First-principles data

| compound | symmetry | case | theory | remark | result |
|---|---|---|---|---|---|
| monoclinic HfO2 | P21/c | Nb on Hf's site next to Zr on Hf's site, charge -1, spin 1, about C1 symmetry, nucleus: O with 3 Hf at 2.13 to 2.21 Å and 1 Nb at 2.22 Å, 2.22 Å from the atom with the most spin | DFT-HSE06 | - | isotropic ¹⁷O hyperfine coupling a 1.48 MHz; axial ¹⁷O hyperfine coupling b (A∥ = a + 2b) -1.66 MHz; quadrupole coupling eQVzz/h of ¹⁷O -0.78 MHz; field-gradient asymmetry η 0.13; net spin on the atom (in its Voronoi cell) 0.062 electrons; net p spin on the atom (in its PAW sphere) 0.011 electrons |
| RhSi (rhodium silicide) | Pnma | suspended (010)-oriented film, 0.46 nm in thickness,, thickness of 3 atomic planes | DFT-r2SCAN | not checked against measurements; magnetic here, unlike the bulk, perhaps spuriously | excess energy over the bulk crystal (0 K) 0.725 eV/atom; excess energy per nominal surface area (0 K) 1.97 J/m² |
| amorphous InGaZnO4 (cooled at 3 K/ps) | - | In atom (neighbours O at 2.04, 2.14, 2.28, 2.41 and 2.58 Å; H at 1.78 Å; nearest metal In at 3.14 Å; 1.78 Å from the defect) at an O vacancy with one H 3.6 Å away (charge -1; as H on metal; the missing O was bonded to 2 In and 1 Zn; the metals nearest to the vacant site are Zn at 1.4 Å, Ga at 1.5 Å, In at 2.4 Å, Zn at 2.9 Å and Zn at 3.5 Å) | LAK ΔSCF on r2SCAN geometries | not checked against measurements; a learned potential made the glass; metals trap two of the electrons, and in HSE06 such forms are almost never as stable as charge +1; without the cell's charged background, about 0.2 eV higher per unit of positive charge | core-level In 3d binding-energy shift (relative to its element's mean in the defect-free film) 0.23 eV |
| α-cristobalite SiO2(101) surface with 4.9 single silanol groups per nm² | - | band of the Si-O stretch of O bonded to Hf and Si (mixed with the Hf-O stretch of O bonded to Hf and Si; one mode per cell) at the reacting site after the step O-HfCl3* + H → O-HfCl2* + HCl (earlier: HfCl4 binds at O-H and loses Cl as HCl), 1.6 nm² surface cell | rev-vdW-DF2 | such values missed their lab check in r2SCAN+rVV10; the product may have lower forms | harmonic wavenumber 1001 cm-1 |
| F-modified monoclinic ZrO2(001) carrying 7.5 bridging F per nm², after each of 1.9 O per nm² was replaced by 2 F | - | 1.07 nm² supercell | r2SCAN+rVV10 | a rebuilt layer, which a real surface needn't reach; from a provisional projection | mean F-Zr ICOHP (added F bonded to 1 Zr) -6.87 eV; mean F-Zr bond order ICOBI (added F bonded to 1 Zr) 0.88 |
| F at the Σ7 (0001) twist grain boundary in hcp Ru | - | one solute per 1.33 nm² of boundary area | DFT-r2SCAN | only its sign was checked against measurements | Rice-Wang change in the work of separation per solute atom (negative if embrittling) (solute at its most stable site on either fracture surface) -3.43 eV; change in the work of separation per area (solute at its most stable site on either fracture surface) -0.41 J/m² |
| amorphous In-Ga-Zn oxide (In:Ga:Zn = 5:1:3) | - | O atom (neighbours Ga at 1.88 Å (which has 3 O), In at 2.05 Å (5 O), In at 2.18 Å (6 O); 2.96 Å from the defect) at an O vacancy (charge 0; the missing O was bonded to 1 In, 1 Ga and 1 Zn; nearest metals Ga at 1.4 Å, Zn at 1.6 Å, In at 2.1 Å, Zn at 3.3 Å and Zn at 3.4 Å) | r2SCAN with half a core hole | such values missed their lab check; a learned potential made the glass | shift of the onset of the O K-edge absorption (relative to the same atom without the defect) -0.61 eV; shift of the centroid of the O K-edge absorption (relative to the same atom without the defect) -0.06 eV |
| interstitial O in amorphous In-Ga-Zn-O with an In:Ga:Zn atomic ratio of 2:1:2 | - | at a site where it rests at charge 0 as a peroxide ion, with O bonded to Ga at 1.97 Å, In at 2.24 Å, and O bonded to Zn at 1.98 Å, Zn at 2.00 Å, Zn at 2.43 Å, Fermi level at the conduction band minimum, against ½O2 | DFT-r2SCAN | a learned potential made the glass; not checked against measurements, and a related check on crystals missed; one site in one model; includes a lasting rearrangement of the glass | formation energy (charge 0) 0.58 eV |
| a-InZnO (In:Zn = 1:2) | - | O atom (bonded to 2 In and 2 Zn; to 1 In and 3 Zn without the defect; 3.59 Å from the defect) at interstitial H (charge -1; as a hydroxyl; nearest metals Zn at 2.5 Å, Zn at 2.6 Å, Zn at 2.7 Å, Zn at 2.8 Å and Zn at 2.9 Å) | DFT-r2SCAN | not checked against measurements; a learned potential made the glass; it may ionize in a larger cell; metals trap two of the electrons, and in HSE06 such forms are almost never as stable as charge +1; includes a lasting rearrangement of the glass; without the cell's charged background, about 0.2 eV higher per unit of positive charge; with the core hole its sign may differ | initial-state O 1s binding-energy shift (relative to its element's mean in the defect-free film) 0.13 eV; initial-state O 1s binding-energy shift (relative to the same atom without the defect) -0.33 eV |
| H-capped Ge(111) with H bonded 1:1 to the top-layer Ge atoms | - | C atom (in C6H18HfN3; bonded to 3 H and N; one of 6 alike) of the adsorbed product of the step Ge-H* + Hf(NMe2)4 → Ge-Hf(NMe2)3* + HNMe2, at a coverage of 0.80/nm² | PBEsol ΔSCF on r2SCAN+rVV10 geometries | not checked against measurements; the product may have lower forms | core-level C 1s binding-energy shift (relative to C bonded to 3 H and N in gaseous Hf(NMe2)4, a mean over 8 such atoms) -0.15 eV |
| reaction Co(iPr-amd)2* → Co(CH3CH(CH2)NC(CH3)NCH(CH3)CH3)(iPr-amd)* + H* on Co/Si-terminated CoSi(100) precovered with 5.1 Cl per nm² | - | 1.56 nm² cell, iPr-amd: N,N'-diisopropylacetamidinate | optB88-vdW//rev-vdW-DF2 | the same calculation in rev-vdW-DF2 missed its lab check on clean surfaces' barriers; the surface itself rearranges; the layer rearranges into a higher form than its reference, and a lower one may exist; the clean surface was searched harder than the layer; it binds differently on the clean surface | energy of the transition state less that on the clean surface, both relative to the gas 3.21 eV |
| O + Sn(CH3)4 → OH + Sn(CH2)(CH3)3 (abstraction, gas phase) | - | - | ωB97M-V//ωB97X-D3(BJ) | this method missed its lab check on activation energies | activation enthalpy at 298 K (from separated reactants, triplet path) 16.3 kJ/mol |
| Al | Fm-3m | O adatom on the (111) surface, close-packed B step (triangular riser) of the non-reconstructed (332) vicinal face, 13.1 Å terrace width, O line density 1 per 8.5 Å of step | DFT-PBEsol | the same calculation in r2SCAN+rVV10 missed its lab check; the binding is too near zero to tell its sign | binding energy to the step (from its best terrace site to its best step site, positive if it gathers at steps) -0.02 eV; change in the step energy per length (on moving the O from the terrace to the step) 3 meV/Å; log10 of the ratio of its best step site's occupancy to its best terrace site's (dilute Boltzmann estimate at 25 °C) -0.4; log10 of the ratio of its best step site's occupancy to its best terrace site's (dilute Boltzmann estimate at 200 °C) -0.3; log10 of the ratio of its best step site's occupancy to its best terrace site's (dilute Boltzmann estimate at 400 °C) -0.2 |
| NbB2 (niobium boride) | P6/mmm | chlorine trapped by the niobium vacancy, 10 B and 2 Nb around Cl, counting Nb vacancy formation relative to pure Nb, Cl supplied by HCl with loss of H2 | PBEsol on rescaled r2SCAN geometries | not checked against measurements; the real crystal is probably full of vacancies, unlike this ideal one | solution energy (without zero-point energy) 8.33 eV; solution energy (with zero-point energy from r2SCAN) 8.33 eV |
| diamond cubic Si | - | Te–Sb defect pair (TeSi–SbSi), overall spin moment 1 μB when the defect charge is +2, 0 μB when it is +1 | DFT-r2SCAN | it has rearranged away from the named sites; the pair isn't bound at some charges; such values missed their lab check | relaxation energy (charge +1, from the geometry of charge +2) 0.20 eV |
| beta-Ga2O3 (C2/m) containing 1.6×10²¹ arsenic atoms per cubic centimeter in place of 4.17% of its gallium atoms | - | charge-neutral periodic doping, site bonded to 6 oxygen atoms, cell fixed to the undoped r2SCAN lattice, dopant site symmetry m, no spin-orbit interaction | DFT-r2SCAN | not checked against measurements; another form is close in energy, and other methods may prefer it; the conduction band edge is ill-defined | shift on doping of the lowest level into which the conduction band edge splits -1.615 eV; spectral weight of the lowest level into which the conduction band edge splits 26 %; shift on doping of the second-lowest level into which the conduction band edge splits 0.399 eV; spectral weight of the second-lowest level into which the conduction band edge splits 72 % |
| gallium on the hafnium site near the interface of a-HfO2 on a-InGa3Zn2O8 | - | distance to interface 1 = 1.9 Å, in a-HfO2, O coordination number 6 | DFT-HSE06 | one site in one model; a metastable level; this method missed its lab check; includes rebonding | vertical level above valence band of amorphous InGa3Zn2O8 (charge 0 to -1) 3.40 eV; relaxation energy after the vertical transition (charge 0 to -1) 1.88 eV; mass-weighted displacement ΔQ between the charge states (0/-1) 15.7 amu^½ Å |
| amorphous In-Ga-Zn oxide (In:Ga:Zn = 1:1:4) | - | Zn atom (neighbours O at 1.98, 1.98 and 1.99 Å; H at 1.59 Å; nearest metal Zn at 2.95 Å; 1.59 Å from the defect) at an O vacancy holding one H (charge -1; as H on metal; the missing O was bonded to 1 Ga and 2 Zn; nearest metals Zn at 1.4 Å, Ga at 1.8 Å, Zn at 2.0 Å, Zn at 3.4 Å and In at 3.6 Å) | LAK ΔSCF on r2SCAN geometries | not checked against measurements; a learned potential made the glass; it may ionize in a larger cell; metals trap two of the electrons, and in HSE06 such forms are almost never as stable as charge +1; without the cell's charged background, about 0.2 eV higher per unit of positive charge | core-level Zn 2p binding-energy shift (relative to its element's mean in the defect-free film) -0.54 eV |
| O vacancy with 2 added F atoms near the amorphous La2O3/amorphous SiO2 interface | - | within non-crystalline La2O3, 1.8 Å from interface no. 1 | DFT-r2SCAN | one site in one model; a nearby site is lower; a lower state of another sort isn't counted; includes a wider rearrangement of the stack; not checked against measurements | binding energy (positive if bound) relative to 2 free F atoms (charge +1 before and after) 11.76 eV |
| CHCHCHCHC adsorbed on the Pt(111) surface | - | - | rev-vdW-DF2 | - | shortest bond from adsorbate C to surface Pt 1.97 Å; longest C-C bond length within the adsorbate 1.47 Å; longest C-H bond length within the adsorbate 1.10 Å |
| Ru-Al compound Ru2Al3 | I4/mmm | vacancy-assisted Ir migration, replacing aluminum, with an aluminum-site vacancy as its partner | RPBE on r2SCAN geometries | not checked against measurements; an upper bound; activation energies built on it missed their lab check | migration barrier (within the (001) plane) 1.29 eV; upper bound on the migration barrier (in all three dimensions) 2.77 eV; top of the highest hop in which the guest moves (above the lowest guest-vacancy pair) 0.63 eV |
| Rh | Fm-3m | cleavage fracture on a (111) plane decorated with Ag_Rh substitutional defects, 4.0 Ag atoms/nm² (1 per 4 primitive surface cells), charge-neutral supercell, cleaved between atomic layers 2.19 Å apart | DFT-r2SCAN | r2SCAN probably overstates the clean faces' magnetism | rigid separation energy (at a rigid opening of 0.25 Å) 0.387 J/m²; rigid separation energy (at a rigid opening of 0.45 Å) 0.959 J/m²; rigid separation energy (at a rigid opening of 0.65 Å) 1.546 J/m²; rigid separation energy (at a rigid opening of 0.9 Å) 2.194 J/m²; rigid separation energy (at a rigid opening of 1.4 Å) 3.102 J/m²; rigid separation energy (at a rigid opening of 2.2 Å) 3.754 J/m² |
| atomic I adsorbed on Si-terminated CoSi2(111) precovered with 1.3 iPr-amd per nm² | - | 1.49 nm² cell, iPr-amd: N,N'-diisopropylacetamidinate | rev-vdW-DF2 | this method missed its lab check on clean surfaces; the clean surface's cell may differ in width | change in adsorption energy from the clean surface (positive if weaker) -0.05 eV |
| gaseous CuO2 | - | name: copper dioxide | r2SCAN-D4//ωB97X-D3(BJ) | the double hybrid and the other functionals disagree; a ground state's spin is unsure | adiabatic electron affinity 3.48 eV |